Simulation summary

r2SCAN, quasi-harmonic to first order gives Mo3Au2N2 [P63/mmc] an αc (300 K, r²SCAN) of 9.5 10⁻⁶/K.